Computed values

With optB88-vdW//rev-vdW-DF2, we obtain for the reaction SiH3Cl* → SiH2Cl* + H* on Ni/Si-terminated NiSi(111) precovered with 1.9 Me-amd per nm² (1.54 nm² cell, Me-amd: N,N'-dimethylacetamidinate) (remark: not checked against measurements; an adsorbed state may be short-lived; the layer rearranges into a higher form than its reference, and a lower one may exist; the search may have missed a lower arrangement of the layer) an energy of reaction with all species adsorbed separately of -1.02 eV. Calculations on the pre-reactive complex for gas-phase ligand exchange between TaH₂(CH₃O)₃ and BH₃ to form TaH₃(CH₃O)₂ and BH₂OCH₃ (calculated as a singlet) with PBE0-D3(BJ)//ωB97X-D3(BJ) (remark: not checked against measurements) yield an enthalpy minus the summed enthalpies of the isolated reactants, all at 298 K of -185.8 kJ/mol. With rev-vdW-DF2, we obtain for the PtSSe/PtSe₂ heterobilayer (PtSSe on top, ordered Se-Pt-S from the bottom) under interlayer sliding from AbC AbC to AbC BcA stacking (stacking listed bottom to top, anions in uppercase, layers strained to a common in-plane lattice constant) (remark: not checked against measurements; sensitive to the choice of valence shells) a layer–layer binding energy Eb in the AbC AbC stacking of 21.64 meV Å⁻², an interlayer slip barrier from AbC AbC stacking of 44.01 meV per unit cell, an area-normalized sliding barrier from AbC AbC stacking of 3.775 meV Å⁻², a sliding barrier out of AbC BcA stacking of 10.14 meV per unit cell and a τ_max for interlayer sliding out of AbC AbC stacking of 893 MPa. With ωB97M-V//ωB97X-D3(BJ), we obtain for the protonolysis reaction W(CH₃)₆(g) + HCl(g) → W(CH₃)₅Cl(g) + CH₄(g) (remark: this method missed its lab check on transition metals' reaction enthalpies) an enthalpy change of the reaction at 298 K of -153.0 kJ/mol, a reaction Gibbs energy ΔrG at 100 °C and 1 bar of -151.5 kJ/mol, a reaction Gibbs energy ΔrG at 200 °C and 1 bar of -150.7 kJ/mol, a reaction Gibbs energy ΔrG at 300 °C and 1 bar of -149.6 kJ/mol and a reaction Gibbs energy ΔrG at 400 °C and 1 bar of -148.3 kJ/mol. With rev-vdW-DF2, we obtain for the band of the Si-O stretch of O bonded to Hf and Si (mixed with the Hf-O stretch of O bonded to Hf and Si; one mode per cell) at the reacting site before the step O-Hf(C5H5)2Cl* + H2O → O-Hf(C5H5)2(OH)* + HCl (earlier: HfCp2Cl2 binds at O-H and loses Cl as HCl) on α-cristobalite SiO2(101) with 4.9 single silanols per nm² (1.6 nm² cell) (remark: such values missed their lab check in r2SCAN+rVV10) an ω_harm of 1012 1/cm. With HISS, we obtain for a gold-for-hafnium substitution (Au_Hf) in ordered Hf₀.₅Zr₀.₅O₂ (Pc) (overall spin moment 1 μB when the defect charge is 0, 0 μB when it is -1) (remark: the host also self-traps holes; such barriers missed their lab check, and real ones can be far lower) a hole capture barrier Eb (classical, CCD, initial charge state q = -1) of 0.13 eV and a Marcus barrier height for hole trapping at the defect with charge -1 of 0.09 eV. Calculations on an adsorbed Ta monomer on Cu(100) stretched biaxially by 1.5% with GGA-PBEsol (remark: the same calculation in r2SCAN+rVV10 missed its lab check on metal adatoms; functionals disagree on its spin) yield an atomic adsorption energy with respect to the isolated atom (negative means binding) of -5.305 eV. With RPBE-D3//r²SCAN+rVV10, we obtain for MoO₂Cl₂ on an amorphous Ta₂O₅ film surface with [OH] = 4.7 nm⁻² (adsorbed as the whole molecule, 0.79 per square nanometre) (remark: not checked against measurements; distant slab atoms move, so it may depend on the cell's size; one small patch, and a learned potential made the glass; the surface is metastable, as it has a lower form) an energy of adsorption, negative when adsorption is favorable of -1.15 eV. Calculations on the reaction 17/8 Mo5Si3(s) + Mo(PF3)6(g) → 15/8 Mo3Si(s) + 6 MoP(s) + 9/2 SiF4(g) with RPBE//rev-vdW-DF2 (remark: this method missed its lab check, putting depositions too far uphill) yield an electronic energy of reaction of -15.41 eV, a reaction free energy at 200 °C with each gas at 1 bar of -17.76 eV, a reaction free energy at 300 °C with each gas at 1 bar of -18.20 eV and a reaction free energy at 400 °C with each gas at 1 bar of -18.63 eV. Calculations on the reaction Sn(CF3COO)* + 3 F* → Sn vacancy + SnF3(CF3COO)(g) at a top Sn atom (originally bonded to 6 F) on (001) surface of SnF₄ (surface area of 1.65 nm² per cell) with rev-vdW-DF2//r²SCAN+rVV10 (remark: not checked against measurements) yield an E_des(etch product) of 3.14 eV. Calculations on orthorhombic Pca2₁ ZrO₂ (in-plane cell vectors of the polar phase's (011) plane scaled by -1% biaxial strain, own orientation of lowest energy) with HSE06 on r²SCAN+rVV10 geometries (remark: not checked against measurements) yield a theoretical electronic band gap of 5.55 eV. With r²SCAN, we obtain for vacancy-mediated migration of zinc in molybdenum phosphide MoP (P-6m2) (on the Mo sublattice, in a pair with one Mo vacancy) (remark: this method missed its lab check; a structure wasn't relaxed in its final electronic state; a saddle isn't fully relaxed) a Q at fixed vacancy concentration of 3.58 eV. Calculations on an Al atom (bonded to 3 C, and to N of the surface) of intact adsorbed AlMe3 on (10-10) surface of AlN with one NH₂ group bound to each outermost aluminum atom and one hydrogen atom to each outermost nitrogen atom (θ = 1.08 nm⁻²) with r²SCAN ΔSCF on r²SCAN+rVV10 geometries (remark: not checked against measurements) yield an Al 2p3/2 chemical shift referenced to Al bonded to 3 C in trimethylaluminum (TMA) vapor of -3.09 eV, an initial-state effect on the Al 2p3/2 CLBE shift, referenced to Al bonded to 3 C in AlMe3 vapor of -1.73 eV and a screening contribution to the Al 2p3/2 binding-energy shift relative to gas-phase TMA (Al bonded to 3 C) of -1.36 eV. With r²SCAN, we obtain for a freestanding 1.46-nm-thick (110)-oriented thin film of PtAl₂ intermetallic (Fm-3m) (at 300 K, for charge transport in the [1-10] direction in a slab of 7 atomic planes) (remark: not checked against measurements) a Sharvin conductance per unit width with EF shifted by -0.2 eV of 12.1 G₀/nm, a Sharvin conductance per unit width with EF shifted by -0.1 eV of 12.7 G₀/nm, a Sharvin conductance per unit width with EF shifted by +0.1 eV of 13.2 G₀/nm and a Sharvin conductance per unit width with EF shifted by +0.2 eV of 13.3 G₀/nm. Calculations on an ordered monolayer of the sulfonic acid C12H26O3S (R-SO3H → RSO3* + ½ H2, R = dodecyl) on bare Au(111) (3.92 molecules per nm², 2 per cell) with rev-vdW-DF2 (remark: not checked against measurements; without the herringbone reconstruction) yield a grafting energy per molecule from the vapour onto the ungrafted surface (favourable when negative) of -0.98 eV, a reaction energy per unit area relative to the uncoated surface and gas-phase molecules (negative = favorable) of -3.9 eV/nm² and a substrate workfunction (WF) before SAM deposition of 5.49 eV. Calculations on adsorbed Al(CH₃)₂Cl on the Al-terminated (001) surface of θ-CuAl₂ with a 1-dimethylamino-2-propoxide (dmap) precoverage of 2.2 per nm² (1.83 nm² cell, dmap: 1-dimethylamino-2-propoxide) with r²SCAN+rVV10//rev-vdW-DF2 (remark: the same calculation in rev-vdW-DF2 missed its lab check on clean surfaces; the surface itself rearranges) yield an Ead (negative = bound) of -1.51 eV.